First-principles data

Mn4Pt2ZnCu [C222] | SevenNet-l3i5 (machine-learned potential) (remark: without LO-TO splitting) | highest Γ-point phonon frequency: 253 1/cm
monoclinic CoMo6Ta2 [C2/m] | HSE06 | total magnetic moment per atom: 0.27 μB per atom
monoclinic Br2CrI [C2], spins ferromagnetic | rVV10 | average volume per atom: 29.9 Å^3/atom
Hf3NbCN3 [Amm2], -0.5% biaxial strain in the (001) plane | PET-OMAD-S (machine-learned potential) | average volume per atom: 11.3 Å^3/atom